Calculated properties

When MoPt3 [#221] is calculated with vdW-DF-cx (remark: doubtful: the run may have ended in a false, metastable or unconverged electronic or spin state), the D(E) averaged from about 0.4 eV below to about 0.4 eV above E_F is 1.347 states/eV per atom and the highest spin moment of any atom is 0.000 μB. When Pd3S [Cmcm] is calculated with HSE06, the D(E) averaged from about 0.4 eV below to about 0.4 eV above E_F is 0.297 states/eV per atom. When tetragonal germanium monophosphide [#107] is calculated with r2SCAN+rVV10, the D(E) averaged from about 0.4 eV below to about 0.4 eV above E_F is 0.195 states/eV per atom. We ran r2SCAN+D3(BJ) on NbSeS [#164] (superlattice with a 2 + 2 repeat) and found that its D(E) averaged from about 0.4 eV below to about 0.4 eV above E_F is 0.535 states/eV per atom. We ran HSE06 on CaRhSi [#129] and found that its D(E) averaged from about 0.4 eV below to about 0.4 eV above E_F is 0.370 states/eV per atom. We ran LDA on rock-salt VC [Fm-3m] and found that its D(E) averaged from about 0.4 eV below to about 0.4 eV above E_F is 0.535 states/eV per atom. We ran r²SCAN on ordered MgCd2Al0.5Ga0.5 [#12] (superlattice with a 2 + 2 repeat) (remark: doubtful: the cells may differ in a second way, such as a distortion that only some of them made, so their differences needn't come from the stated change) and found that its D(E) averaged from about 0.4 eV below to about 0.4 eV above E_F is 0.265 states/eV per atom. We ran WC on Ti3Ge [#63] and found that its D(E) averaged from about 0.4 eV below to about 0.4 eV above E_F is 0.976 states/eV per atom. When RuRhCo [#25] is calculated with PBEsol, the D(E) averaged from about 0.4 eV below to about 0.4 eV above E_F is 1.365 states/eV per atom, the DOS spin polarization near E_F is -9.04 % and the highest spin moment of any atom is 1.420 μB. We ran TM on NaCl-type mercury(II) selenide and found that its D(E) averaged from about 0.4 eV below to about 0.4 eV above E_F is 0.458 states/eV per atom. When AuAlZn [#129] (superlattice with a 1 + 1 repeat) is calculated with LDA+SOC, the D(E) averaged from about 0.4 eV below to about 0.4 eV above E_F is 0.345 states/eV per atom. We ran LDA on Ti4GeC2P [#187] and found that its D(E) averaged from about 0.4 eV below to about 0.4 eV above E_F is 0.423 states/eV per atom. We ran AM05 on ordered ZrIn0.5Al0.5 [#65] and found that its D(E) averaged from about 0.4 eV below to about 0.4 eV above E_F is 0.725 states/eV per atom. When ordered Ba0.25Sr0.75InAs0.5P0.5 [#107] (superlattice with a 1 + 1 repeat) is calculated with LDA, the D(E) averaged from about 0.4 eV below to about 0.4 eV above E_F is 0.309 states/eV per atom. When V2SnSb [Pmmm] (1 + 1 superlattice) is calculated with PBEsol, the D(E) averaged from about 0.4 eV below to about 0.4 eV above E_F is 0.733 states/eV per atom. We ran r²SCAN on BaAu3Ga [#107] and found that its D(E) averaged from about 0.4 eV below to about 0.4 eV above E_F is 0.404 states/eV per atom. When Ni6CuAu [#13] (superlattice with a 2 + 2 repeat) is calculated with PBEsol, the D(E) averaged from about 0.4 eV below to about 0.4 eV above E_F is 1.409 states/eV per atom and the DOS spin polarization near E_F is -55.24 %. When 1T-tantalum disulphide is calculated with LDA (VWN), the D(E) averaged from about 0.4 eV below to about 0.4 eV above E_F is 0.472 states/eV per atom. We ran MVS on AlAg [#164] (superlattice with a 4 + 4 repeat) and found that its D(E) averaged from about 0.4 eV below to about 0.4 eV above E_F is 0.268 states/eV per atom. We ran HSE06 on cubic Laves phase NbCr2 and found that its D(E) averaged from about 0.4 eV below to about 0.4 eV above E_F is 0.661 states/eV per atom. When La2MgPb [Fm-3m] is calculated with AM05 (remark: doubtful: the average over energy may be far from the value at the Fermi level itself, and can even change the other way), the D(E) averaged from about 0.4 eV below to about 0.4 eV above E_F is 0.887 states/eV per atom. We ran HSE06 on molybdenum diarsenide [#36] and found that its D(E) averaged from about 0.4 eV below to about 0.4 eV above E_F is 0.153 states/eV per atom. We ran rev-vdW-DF2 on Mo2Ni3Pt3 [R-3m] (1 + 1 superlattice) and found that its D(E) averaged from about 0.4 eV below to about 0.4 eV above E_F is 1.333 states/eV per atom and its DOS spin polarization near E_F is 8.70 %. When ordered YSn0.5Ge0.5 [#12] (superlattice with a 4 + 4 repeat) is calculated with LDA, the D(E) averaged from about 0.4 eV below to about 0.4 eV above E_F is 0.546 states/eV per atom. We ran PBEsol on Mn10FeCo [Cmmm] (1 + 1 superlattice) (remark: doubtful) and found that its D(E) averaged from about 0.4 eV below to about 0.4 eV above E_F is 1.147 states/eV per atom, its G_H is 131.1 GPa, its E_Hill is 324.4 GPa, its highest spin moment of any atom is 1.687 μB, its Poisson's ratio (Voigt–Reuss–Hill average) is 0.238 and its polycrystalline longitudinal sound velocity is 6.618 km/s. When TaAgCu2 [I4/mmm] is calculated with r²SCAN, the D(E) averaged from about 0.4 eV below to about 0.4 eV above E_F is 0.377 states/eV per atom. When 1T-chromium ditelluride is calculated with LDA, the D(E) averaged from about 0.4 eV below to about 0.4 eV above E_F is 0.550 states/eV per atom, the DOS spin polarization near E_F is 50.53 %, the highest spin moment of any atom is 2.325 μB, the uniaxial magnetocrystalline anisotropy constant K_u (positive for easy axis) is -1.740 MJ/m³ and the atomic orbital magnetic moment (most magnetic element) is -0.004 μB. We ran vdW-DF3-opt1 on HfTaTeSSe2 [#6] (superlattice with a 1 + 1 repeat) and found that its D(E) averaged from about 0.4 eV below to about 0.4 eV above E_F is 0.454 states/eV per atom. When LiMgIr4Sn4 [#25] (superlattice with a 1 + 1 repeat) is calculated with optB88-vdW, the D(E) averaged from about 0.4 eV below to about 0.4 eV above E_F is 0.420 states/eV per atom. When Ni2BC [Amm2] (1 + 1 superlattice) is calculated with LDA, the D(E) averaged from about 0.4 eV below to about 0.4 eV above E_F is 0.470 states/eV per atom. We ran HSE06 on RhAuCd4 [#123] and found that its D(E) averaged from about 0.4 eV below to about 0.4 eV above E_F is 0.279 states/eV per atom. We ran LDA on PdPtTe2 [#164] (superlattice with a 1 + 1 repeat) and found that its D(E) averaged from about 0.4 eV below to about 0.4 eV above E_F is 0.522 states/eV per atom.